Calculated properties

DFT (LDA) gives IrCoTa10 (space group C2/m) (remark: doubtful: it includes the strain energy of another functional's geometry) an E_mix (ref. Ta5Ir and Ta5Co, both Cmmm) of 4.380 meV/atom.